With r²SCAN+rVV10, we obtain for wurtzite AlN with In on 16.7% of the cation sites, with the dopants filling whole columns along c (stress-free, Al40In8N48 cell) a crystallographic density of 4.162 g/cm^3, an effective polar optical phonon frequency in the plane normal to c of 633 1/cm and an effective frequency of polar phonons polarised along c of 575 1/cm.